First-principles data

diamond(100)-(2×1) with 1 F per dimer carbon (2 per dimer), etch step (*C)2(*CF)CF + HF(g) → (*C)2CF2 + *CHF (HF breaking the C-C dimer bond), simulation cell of 1.01 nm²; transition-state theory on RPBE//r²SCAN+rVV10 (remark: r2SCAN+rVV10 missed its lab check on barriers); log10 of the rate of crossing the barrier in s⁻¹ (from the gas at 1 Torr, per free site, 25 °C): -113.4; log10 of the rate of crossing the barrier in s⁻¹ (from the gas at 1 Torr, per free site, 250 °C): -63.7; log10 of the rate of crossing the barrier in s⁻¹ (from the gas at 1 Torr, per free site, 600 °C): -37.2